We ran transition-state theory on rev-vdW-DF2//r²SCAN+rVV10 on the reaction O-H* + Mo(PhEt)2 → O-Mo(PhEt)(PhEt·H)* (Mo(PhEt)2 = bis(ethylbenzene)molybdenum) at a full inhibitor layer of (dimethylamino)trimethylsilane (bound by SiMe3(NMe2) + H* → SiC3H9* + C2H7N; 2.7 per nm²) on amorphous Al2O3 with 7.2×10¹⁴ OH/cm² (1.11 nm² cell, gas at 10 Pa) (remark: not checked against measurements; a spectator ligand has slipped on or left its metal; one patch of a glass that a learned potential made; the slab has a lower form; with estimated vibrations) and found that its decadic logarithm of the reverse reaction rate constant, k in s⁻¹, at 250 °C is 5.6. When the reaction O-H* + Hf(NMe2)4 → O-Hf(NMe2)3* + HNMe2 (Hf(NMe2)4 = tetrakis(dimethylamido)hafnium) at a full inhibitor layer of methanesulfonic acid (bound by MeSO3H + OH* → CH3SO3* + H2O; 3.4 per nm²), less one molecule per cell, on amorphous SiO2 with 4.1×10¹⁴ OH/cm² (1.45 nm² cell, gas at 10 Pa) is calculated with transition-state theory on optB88-vdW//r²SCAN+rVV10 (remark: not checked against measurements; an unconfirmed saddle; one patch of a glass that a learned potential made; the slab has a lower form; with estimated vibrations), the decadic logarithm of the reverse reaction rate constant, k in s⁻¹, at 250 °C is 10.8 and the lg of the reactive collision probability at the surface at 250 °C is -0.6. When the reaction MoCl5 → MoCl4* + Cl* at a full inhibitor layer of 1,3-dimethylimidazol-2-ylidene (bound by IMe → C5H7N2* + ½ H2; 3.4 per nm²), less one molecule per cell, on bare W(110) (1.48 nm² cell, gas at 10 Pa) is calculated with transition-state theory on rev-vdW-DF2//r²SCAN+rVV10 (remark: not checked against measurements; an unconfirmed saddle; with estimated vibrations), the decadic logarithm of the reverse reaction rate constant, k in s⁻¹, at 400 °C is 11.3 and the lg of the reactive collision probability at the surface at 400 °C is 0.0. When the reaction C4H9S* + H2O → BuSH + OH* at a full inhibitor layer of butanethiol (bound by BuSH → C4H9S* + ½ H2; 5.6 per nm²) on TiN (100), bare (1.78 nm² cell, gas at 10 Pa) is calculated with transition-state theory on r²SCAN+rVV10 (remark: this method missed its lab check on layers' densities and losses), the decadic logarithm of the reverse reaction rate constant, k in s⁻¹, at 250 °C is 11.6, the Ea,des of the gaseous product at 250 °C (Arrhenius) is 0.81 eV, the log10 A (s⁻¹) for desorption of the gaseous product at 250 °C is 18.7, the decadic logarithm of the rate constant for release of the gaseous product from the surface in s⁻¹ at 250 °C is 10.9 and the lg of the reactive collision probability at the surface at 250 °C is 0.0.